[ωB97M-V//r2SCAN+rVV10] EtSH adsorbed on hydroxylated tetragonal SrTiO3(001), SrO-ended, with 3.3 OH that bridge two Sr and 3.3 lattice OH per nm², coverage 0.83 per nm², reacted: split into C2H5S (on Sr) and H (on O), 1 S-H bond opened (remark: not checked against measurements; the real surface's reconstruction is left out; the surface is metastable, as it has a lower form; other products may be lower): reactive chemisorption energy, gas-phase reference (negative = exothermic) = -1.23 eV
[r²SCAN] N_O point defect close to the interface of amorphous SiO2 on amorphous InGaZnO4, a-SiO2 side, 5.5 Å from interface 1, site with 2 Si nearest neighbors (remark: one site in one model; not converged with the cell's size; the same calculation in HSE06 missed its lab check): disproportionation energy U_eff for 2 D^q → D^(q+1) + D^(q−1), q = +1 = -0.70 eV
[GGA-PBEsol] hydroxylated monoclinic HfO2(-111) slab carrying 2.3 bridging and 2.3 terminal OH groups per square nanometer, band of the Hf-O stretch of OH bonded to Hf (one mode per cell) at the reacting site before the step O-H* + Si(nPr)Cl3 → O-Si(nPr)Cl2* + HCl, 1.3 nm² per periodic cell: average bond length for the stretching mode = 2.049 Å
[GGA-PBEsol] hydroxylated α-cristobalite SiO2(101) (single silanols, 4.9 OH/nm²), band of the torsion of OH bonded to Si (one mode per cell) at the reacting site before the step Hf-O-H* + AlMe3 → Hf-O-AlMe2* + CH4 (earlier: HfCl4 binds at O-H and loses Cl as HCl, then H2O replaces the grafted group's Cl with OH, releasing HCl (three times)), 1.6 nm² per periodic cell (remark: not checked against measurements; rough, from few k-points): IR band intensity per simulation cell (sum over both field directions parallel to the surface) = 72 km/mol
[r2SCAN with HSE06 band edges] InAlP2 [P-4m2], Sb incorporated on the In sublattice (SbIn) (remark: such peaks were too low in GaN): peak emission energy Eem for hole capture at charge 0 (if radiative) = 1.11 eV
[HSE06-D3(BJ)//r2SCAN+rVV10] Si(001)-(2×1) with no spectator adsorbates around the reaction site, reaction SiHCl2* → SiCl2* + H* (decomposition of an adsorbed fragment; the group's H moves to a surface Si atom that is three or more bonds from its site, and its Si atom bonds to a surface Si atom that is two bonds from its site) at the two atoms of one dimer (Si-SiHCl2 and Si-H), in-plane supercell area 2.36 nm² (remark: r2SCAN+rVV10 missed its lab check on barriers; a lower path may exist; the reference surface relaxed to a lower form): ΔE‡ = 1.54 eV
[HSE] 2H-AlN, Zr-H pair (Zr_Al–H_i), charge +1, spin 1/2, about Cs symmetry, nucleus: N with 3 Al at 1.90 to 1.92 Å and 1 Zr at 2.09 Å, 2.19 Å from the atom with the most spin (remark: this charge is never the stable one): smallest-magnitude principal value of the ¹⁴N hyperfine tensor = 3.64 MHz, intermediate-magnitude principal value of the ¹⁴N hyperfine tensor = 3.66 MHz, largest-magnitude principal value of the ¹⁴N hyperfine tensor = 12.6 MHz, core contribution to A_iso(¹⁴N) = -2.65 MHz
[B3LYP-D4/C-PCM] third transition state in the aqueous cleavage of the Sc-O bond of Sc(OH)2(H2O)-OSi(OH)3 (a cluster model of a silicate of Sc) by HF2⁻, 3 further explicit waters, etchant at 1 mol/L, a path on which the metal first binds the new group; at this point: 2 H transfers: internuclear distance of the scissile Sc–O bond to the leaving group = 2.245 Å, imaginary frequency (absolute value) = 1030 cm⁻¹
[r2SCAN-D4/SMD//B3LYP-D4] aqueous-phase reaction of HF2⁻ with SiH(SiH3)2-SiH3 (Si cluster model) that breaks the Si-Si bond, 4 extra explicit H2O, [etchant] = 1 M, associative pathway (remark: this method missed its lab check): activation free energy at 25 °C (largest rise from the reactants or any earlier minimum) = 117.0 kJ mol⁻¹, log10 k (Eyring, per bond, k in s⁻¹, 25 °C, 1 M etchant) = -7.7
[CCSD(T) with measured sublimation enthalpies and rev-vdW-DF2's formation energy of the solid] overall reaction Ti(N(CH3)2)4(g) + 2 SiH2Cl2(g) → TiSi2(s) + 2 HN(CH3)2(g) + 2 CH3NCH2(g) + 4 HCl(g): ΔH_rxn(298 K) = 4.82 eV
[r²SCAN] Ti2AlC [P63/mmc], Ir incorporated on the Ti sublattice (IrTi) (remark: not checked against measurements): dissolution energy of Ir with elemental bulk Ir and Ti as reference states = 1.26 eV
[r2SCAN-D4//ωB97X-D3(BJ)] pre-reaction complex of the gas-phase protolysis CoCl2 + HCOOH → Co(HCOO)Cl + HCl, 2S + 1 = 4 (remark: not checked against measurements): relative enthalpy at 298 K (vs. separated reactants) = -105.1 kJ mol⁻¹
[PBEsol ΔSCF on r2SCAN+rVV10 geometries] Ir(111)-(2×2) with 0.25 ML of O in fcc sites, C atom (bonded to H and 2 C, and to Ir of the surface) of intact adsorbed (1,3-cyclohexadiene)(methylcyclopentadienyl)iridium, adsorption density 0.98 nm⁻² (remark: its lab check passed, but had no case like this; partly dissociated, with a bond stretched by over 18%; a bond of the surface opens): binding energy of the C 1s photoemission line (zero at the Fermi level, calibrated using one measured line) = 283.47 eV
[LAK] Al on Hf's site in a stack of amorphous HfO2 between TiN(001) electrodes, 5.2 Å from the electrode's outer plane at interface 1, in the amorphous HfO2, at a site bonded to 6 O, 8.6×10¹³ per cm² (remark: one site in one model; not checked against measurements): E_f(EF = electrode Fermi level) vs. fcc Al and hcp Hf = 0.26 eV
[DD-PBE0 on HSE06 geometries] A-La2O3, Hf-vacancy pair (HfLa–VO), charge -3, spin 1, on the O site with 4 La at a mean 2.39 Å, about Cs symmetry, nucleus: La with 6 O at 2.40 to 3.03 Å, 3.69 Å from the atom with the most spin, mean of 2 alike (remark: hardly checked against measurements for such a metal; the ground state is unsure; the orbital term is left out, and may be large; the isotropic part lacks core polarization): isotropic hyperfine constant a_iso of ¹³⁹La = 96.8 MHz, b(¹³⁹La) (A∥ = a_iso + 2b) = 9.43 MHz
[r2SCAN+rVV10 on rev-vdW-DF2 geometries] rutile TiO2, clean (110) surface, ordered monolayer of the sulfonic acid C4H10O3S (R-SO3H → RSO3* + H*, R = butyl, H* on a surface anion) (remark: not checked against measurements; sensitive to the slab's thickness; a small difference, which magnifies errors; at one density or more, not every molecule is bonded to the surface; at one density or more, protons moved, so the layer isn't quite the equation's product): differential reaction energy per molecule from 3.49 to 5.23 molecules/nm² (negative = favorable) = -1.0 eV
[r2SCAN with half a core hole] a-InZnO (In:Zn = 1:5), O atom (of a hydroxyl; neighbours Zn at 1.99 Å (which has 4 O), Zn at 2.04 Å (4 O), Zn at 2.16 Å (5 O); H at 1.024 Å; 1.02 Å from the defect) at interstitial H (charge +1; as a hydroxyl; nearest metals Zn at 2.2 Å, Zn at 2.4 Å, Zn at 2.5 Å, Zn at 2.6 Å and Zn at 3.0 Å), broadening width 1 eV, energies corrected to reproduce the experimental peak in ZnO (remark: not checked against measurements; a learned potential made the glass; includes a lasting rearrangement of the glass): oxygen K-edge photoabsorption cross section at peak 1 of 2 = 1.06 Mb, oxygen K-edge photoabsorption cross section at peak 2 of 2 = 1.07 Mb
[r²SCAN] amorphous phase of In-Ga-Zn-O with 1:2:1 cation stoichiometry, 99 O atoms, quenched structure 8, no defects (remark: not checked against measurements; a learned potential made the glass): mean O 1s core-level binding-energy shift in the initial-state approximation for the 5 sites coordinated by 3 In and 1 Ga, referenced to the mean of all O sites = 0.06 eV, mean O 1s core-level binding-energy shift in the initial-state approximation for the 14 sites coordinated by 1 In and 2 Ga, referenced to the mean of all O sites = 0.03 eV, mean deviation of the initial-state 1s binding energy from the all-oxygen average for the 11 oxygen atoms bonded to 1 In, 2 Ga and 1 Zn = 0.13 eV, mean deviation of the initial-state 1s binding energy from the all-oxygen average for the 8 oxygen atoms bonded to 1 In, 1 Ga and 1 Zn = -0.21 eV, mean deviation of the initial-state 1s binding energy from the all-oxygen average for the 4 oxygen atoms bonded to 1 In, 1 Ga and 2 Zn = 0.04 eV
[r²SCAN] amorphous phase of In-Ga-Zn-O with 3:1:1 cation stoichiometry, O atom (bonded to 2 In and 1 Zn; to 3 In and 1 Zn without the defect; 2.85 Å from the defect) at an O vacancy holding one H (charge -1; as H on metal; the missing O was bonded to 3 In and 1 Ga; nearest metals Ga at 1.6 Å, In at 1.8 Å, In at 2.3 Å, In at 2.7 Å and In at 3.4 Å) (remark: such values missed their lab check; a learned potential made the glass; metals trap two of the electrons, and in HSE06 such forms are almost never as stable as charge +1): ¹⁷O C_Q = 4.13 MHz, asymmetry parameter of the nuclear quadrupole interaction = 0.07
[ωB97M-V//r2SCAN+rVV10] MoCl5 adsorbed on amorphous Al2O3 with 7.2 F per nm², coverage 0.90 per nm², reacted: split into MoCl4 (on Al and O) and Cl (on Al), 1 Mo-Cl bond opened (remark: not checked against measurements; one small patch, and a learned potential made the glass; the surface is metastable, as it has a lower form; other products may be lower): reactive chemisorption energy, gas-phase reference (negative = exothermic) = -1.92 eV
[PBEsol on HSE06 geometries] 4H-SiC, Al-Be pair (AlSi–BeSi), 4H polytype, charge 0, spin 1/2, on the hexagonal site of Si and the quasi-cubic site of Si, about Cs symmetry, nucleus: C with 3 Si at 1.86 to 1.87 Å and 1 Be at 2.10 Å, with the most spin, mean of 2 alike (remark: the ground state is unsure; a mean over unlike nuclei or directions; may be spin-contaminated): A_iso(¹³C) = 24.0 MHz, ¹³C anisotropic hyperfine parameter b (A∥ = a + 2b) = 19.2 MHz, Voronoi spin population of the atom = 0.206 electrons
[DD-RSH-CAM] YAl3N4 [Cm], Be incorporated on the Al sublattice (BeAl), chemically ordered alloy, 2a site, 4 N neighbors, mean bond length 1.92 Å (remark: this method missed its lab check on levels): photoluminescence linewidth at 300 K for recombination of a conduction-band electron with the defect in charge state 0 = 0.61 eV
[optB88-vdW//rev-vdW-DF2] Al(dmap)(CH3)2 adsorbed on Al/Cu-terminated θ-CuAl2(101), dmap: 1-dimethylamino-2-propoxide (remark: the same calculation in rev-vdW-DF2 missed its lab check): surface binding energy of the adsorbate, Eb (negative if bound) = -1.60 eV, ΔEf (vs. Al(s), CH4(g), H2O(g), NH3(g), H2(g)) = 2.31 eV
[r2SCAN+rVV10] amorphous SiO2 with one OH group to six Si (modelled as Si36O75H6), reaction Si-O + HBr → Si-Br + H-O of one molecule with one Si-O bond, at one 1.61 Å bond picked as typical, with the attacked Si bonded to 4 O, and the leaving O to 2 Si at an angle of 170° to the bond, at the transition state (remark: the glass is a bond-switching model; the attacked bond doesn't fully break; a higher saddle may lie on the way): net Bader charge of the silicon atom under attack = 3.22 e, Bader charge on the leaving O atom = -1.54 e, atoms-in-molecules (AIM) net charge of the molecule's bromine = -0.68 e, QTAIM charge of the transferred H atom = 0.69 e
[r²SCAN] CuAu (001) [P4/mmm], L1₀, 17.9 Å slab relaxed in a 1×1 surface cell, cleaved between planes 1.79 Å apart, Cu-terminated on one face and Au-terminated on the other, Au atom 1.71 Å below the outermost atom of the Cu-terminated face: outward displacement from the ideal bulk position = 0.01 Å, displacement parallel to the surface from the ideal bulk site = 0.00 Å, Bader effective charge Q = -0.36 e, nearest Au–Cu separation = 2.638 Å
[TASK on r2SCAN geometries] diamond-structure Ge (Fd-3m) in which Cd replaces 0.781% of the atoms (N_Cd = 3.4×10²⁰ cm⁻³), neutral dopants in a periodic supercell, undoped r2SCAN lattice parameters, without SOC, CBM taken at L (remark: not checked against measurements): change in VBM energy due to doping, with the host atom cores as reference = 0.216 eV, VBM spectral weight = 75 %, Cd character of the VBM = 5.8 %, dopant-induced CB edge shift (host-core reference) = 0.037 eV, Bloch spectral weight of the CB edge = 96 %, Cd contribution to the conduction band minimum = 0.2 %
[r2SCAN+rVV10] bare W(110), band of the symmetric Ru-C stretch of CH bonded to two C and Ru (mixed with the symmetric W-Ru stretch of Ru bonded to five C and four W; one mode per cell) at the reacting site after the step RuCp2 → Ru(C5H5)* + C5H5*, 1.1 nm² cell (remark: such values missed their lab check in r2SCAN+rVV10; the product may have lower forms): harmonic wavenumber = 314 cm⁻¹, ω_harm (D in place of H) = 308 cm⁻¹
[rev-vdW-DF2] isolated Pb adatom on single-layer MoSe2 (remark: the same calculation in r2SCAN+rVV10 missed its lab check on barriers): ΔE_hop, easy direction = 0.126 eV
[r²SCAN] Al7BN8 [Cm], Fe incorporated on the Al sublattice (FeAl), ordered-alloy cell, site 4b, N coordination number 4, mean interatomic distance to these N atoms 1.90 Å: d_min(Fe–N), q = +3 = 1.70 Å, displacement of Fe from the lattice site in charge state +3 = 0.14 Å, d_min(Fe–N), q = +1 = 1.90 Å, displacement of Fe from the lattice site in charge state +1 = 0.07 Å, d_min(Fe–N), q = 0 = 1.93 Å, displacement of Fe from the lattice site in charge state 0 = 0.03 Å
[r²SCAN] a-InGaZnO4 obtained at a quenching rate of 270 K ps⁻¹, O atom (bonded to 1 In, 1 Ga and 1 Zn; 3.87 Å from the defect) at interstitial H (charge -1; as a hydroxyl; nearest metals Zn at 2.3 Å, Zn at 2.4 Å, In at 3.0 Å, Ga at 3.0 Å and In at 3.0 Å) (remark: such values missed their lab check; a learned potential made the glass; metals trap two of the electrons, and in HSE06 such forms are almost never as stable as charge +1): ¹⁷O C_Q = 3.89 MHz, asymmetry parameter of the nuclear quadrupole interaction = 0.65
[ωB97M-V//ωB97X-D3(BJ)] gaseous Sc(NHMe)3, name: tris(methylamido)scandium: cation relaxation energy (E_relaxed − E_neutral geometry) = -0.56 eV
[r2SCAN+rVV10] SiH2I2(ads) on bare β-phase Si3N4(0001), intact molecule, surface coverage 0.67 nm^-2 (remark: the surface is metastable, as it has a lower form; at best metastable, as a reacted form is lower in r2SCAN+rVV10): net QTAIM charge of the adsorbate = 0.21 e, adsorption-induced vacuum level shift = -1.10 eV